[DFT-LDA] trigonal Mo1 Se2 Te2 W1 (#156), neutral Se-on-Mo antisite defect, 24-atom supercell (remark: doubtful: the moment doesn't fit the electron count, so bands are partly filled on this k-mesh): total spin magnetic moment of the cell = 0.636 Bohr magnetons, largest local spin magnetic moment μ_spin = 0.149 Bohr magnetons